First-principles data

Compound & Space group & Case & Functional & Remark & Result \\
\hline
bare Cu(111) & - & ordered monolayer of the amine C18H39N (R-NH2 → RNH2*, R = octadecyl), 5.21 molecules per nm², 2 per cell & optB88-vdW on rev-vdW-DF2 geometries & not checked against measurements; noisy by about 0.05 eV & work function of the bare surface 5.11 eV \\
bimolecular surface reaction of MoF$_{6}$ and SiH$_{3}$ adsorbates to MoF$_{5}$ and SiH$_{3}$F adsorbates on the (111) face of molybdenum & - & - & rev-vdW-DF2 & this method puts whole depositions too far uphill & energy of reaction with all species adsorbed separately -0.87 eV \\
outward fluorine transport at the (111)-oriented aluminum surface & - & 2.0 F atoms/nm², from its most stable site 2.15 to 4.3 Å deep to that up to 2.15 Å deep & r2SCAN+rVV10 on rescaled rev-vdW-DF2 geometries & not checked against measurements & ZPE-uncorrected overall barrier 0.73 eV \\
bcc/hcp Ta(110)/Ru(0001) heterointerface & - & the lowest in energy of 3 small samples, listed from the bottom up, matched at 9:11 surface cells, strained by up to 0.1%, each crystal's close-packed rows turned from the last one's by 5°, with about 25% of the atoms exchanged at random between the two interfacial planes & DFT (PBEsol) & the same calculation in r2SCAN missed its lab check; the mixing is imposed, and needn't be stable & work of adhesion per unit area for Ru atop Ta, including the energy of reversing the intermixing 5.94 J/m^2 \\
SrAu2Si2 & I4/mmm & r2SCAN structure & DFT (PBEsol) & - & average Fermi velocity 8.90 ×10⁵ m/s \\
amorphous In-Ga mixed oxide with a molar In-to-Ga ratio of 3:1 & - & In atom (bonded to 5 O; to 6 O without the defect; 2.29 Å from the defect) at an O vacancy (charge +2; the missing O was bonded to 4 In; nearest metals In at 2.3 Å, In at 2.3 Å, In at 2.5 Å, In at 3.0 Å and In at 3.2 Å) & DFT (r2SCAN) & not checked against measurements; a learned potential made the glass; includes a lasting rearrangement of the glass; without the cell's charged background, about 0.2 eV higher per unit of positive charge; with the core hole its sign may differ & initial-state contribution to the In 1s binding energy shift from the average over In atoms in the defect-free film 0.00 eV; defect-induced initial-state shift in the In 1s binding energy of the same atom 0.59 eV \\
the gas-phase reaction AlH2(CH3CH(CH3)O) → AlH(CH3CH(CH3)O) + H & - & - & a collision-limit estimate on r2SCAN-D4//PBE0-D3(BJ) with Lindemann falloff & not checked against measurements & log10 of an upper bound on the rate constant in s⁻¹ at 300 °C, in 100 Pa of N$_{2}$ -13.9 \\
gas-phase dissociation Ni(MeCp)H → Ni(MeCp) + H & - & - & ωB97M-V//ωB97X-D3(BJ) & not checked against measurements & bond dissociation energy at 0 K 2.82 eV \\
a-InGaZnO$_{4}$ surface, OH coverage 6.9 nm⁻² & - & etch step *Ga + *OH + HF(g) + NH3(g) → *Ga-F + H2O(g) + NH3(g) (HF turning OH into H2O, with NH3 as the proton's relay, with its F going to Ga), 1.16 nm² cell & ωB97M-V//r2SCAN+rVV10 & not checked against measurements; one patch of a glass that a learned potential made; the surface is metastable, as it has a lower form & total binding energy of the two co-adsorbed molecules before reaction (negative if bound) -1.36 eV; net reaction energy including product desorption, relative to the separated reactants -0.34 eV; E$_{rxn}$ at the best site found, isolated reactants to isolated products -0.38 eV \\
an O vacancy near the interface of monoclinic HfO2(001) on amorphous SiO2 & - & 0.7 Å into the monoclinic HfO2 from interface 1, total charge +2, reaction: H in the O vacancy + H on a nearby anion → the vacancy + H2 & DFT (r2SCAN) & one path at one site in one model; not checked against measurements & forward barrier height 0.90 eV; activation energy for the reverse reaction, E$_{a}$,r 0.37 eV; reaction energy 0.53 eV \\
gas-phase reaction SnH3Me → SnH3 + Me & - & - & r2SCAN-D4//PBE0-D3(BJ) & - & bond dissociation enthalpy (BDE) at 298 K 262.9 kJ/mol \\
Si(100)-(2×1):H with one H bonded to each Si of every dimer & - & band of the antisymmetric C-H stretch of CH3 bonded to N (one mode per cell) at the reacting site after the step Si-H* + Hf(NEtMe)4 → Si-NEtMe* + HfH(NEtMe)3, 1.2 nm² cell & rev-vdW-DF2 & not checked against measurements; the product may have lower forms & I$_{IR}$ per cell (E ⊥ surface) 2.8 km/mol \\